First-principles data

When the point defect Ag_{Ni} (site 3 of 5) in rhombohedral Pt-Ni compound Pt3Ni5 (R3m) (5% Ag doping) is calculated with r2SCAN (remark: doubtful: differences from other cells or methods may come from unequal k-meshes, smearings or other settings), the net spin moment of the cell is 18.29 μB.
We ran r2SCAN on the point defect Ni_{Pt} (10-fold site) in hexagonal Ca-Pt-Ga compound CaPt4Ga6 (P-6m2) (on 1 of 12 sublattice sites) and found that its density of states within about 0.4 eV of the Fermi level is 0.353 states/eV per atom.
We ran BEEF-vdW on the point defect Se_{F} (site 3 of 5) in monoclinic strontium tantalum fluoride SrTaF7 (P21/m) (on 1 of 28 sublattice sites) and found that its net spin moment of the cell is 1 μB and its largest spin moment on one atom is 0.563 μB.
When monoclinic strontium magnesium carbide Sr3MgC8 (Cm) is calculated with HSE06, the density is 2.994 g/cm³, the mean distance to the nearest neighbour is 1.692 Å, the lattice constant a is 15.26 Å, the lattice constant b is 3.950 Å, the lattice constant c is 7.402 Å and the β of the conventional cell is 107.6 °.
We ran r2SCAN on the neutral point defect V_{Cd} (site 3 of 3) in monoclinic magnesium cadmium zinc oxide MgCd3Zn2O6 (Pm) (supercell size: 24 atoms) and found that its mean outward shift of the defect site's first shell of neighbours is 0.158 Å and its largest shift of a host atom is 0.298 Å.
When rhombohedral niobium tin sulfide NbSn2S6 (R-3) is calculated with rVV10, the formation energy is -0.67 eV per atom.
We ran PBEsol on orthorhombic Mg-Ti-Ir compound Mg5TiIr6 (Immm) and found that its bulk modulus is 169 GPa.
We ran PBEsol on orthorhombic palladium sulfide Pd3S (Cmcm) and found that its calculated band gap is 0.00 eV.
We ran BLYP on orthorhombic Ca-Mg-In compound Ca3Mg2In2 (001) (Immm) (10.5 Å thick layer) and found that its surface energy is 0.53 J/m².
When triclinic W-Mo-Co-Ni compound W4Mo4CoNi (P1) is calculated with EAM (force field), the transverse speed of sound in a polycrystal is 2.813 km/s and the elastic Debye temperature is 377.7 K.
When the neutral point defect S_{Sb} (3-fold site) in a sheet of Sb2AsS2 (supercell size: 30 atoms) is calculated with HSE06, the work function is 5.04 eV.
When orthorhombic KRbAsOF5 (Imm2) is calculated with LDA, the formation energy is -2.53 eV per atom.
When the (100) surface of FeCo3 (I4/mmm) (7.0 Å film) is calculated with r2SCAN, the density of states within about 0.2 eV of the Fermi level is 0.689 states/eV per atom, the spin polarisation near the Fermi level is -62.96 % and the largest spin moment on one atom is 3.165 μB.
We ran r²SCAN+rVV10 on monoclinic gold tin antimonide AuSn3Sb (001) (P21/c) (17.8 Å thick layer) (remark: doubtful) and found that its density of states within about 0.2 eV of the Fermi level is 0.423 states/eV per atom.
We ran LMBJ on Ba2Ca2P2O (I4/mmm) and found that its hole mass (harmonic mean over directions) is 0.440 m_e.
When orthorhombic Sc-Ta-Co-Bi compound ScTaCo2Bi2 (100) (Pmn21) (6.4 Å thick layer) is calculated with HISS+SOC, the calculated band gap is 0.51 eV.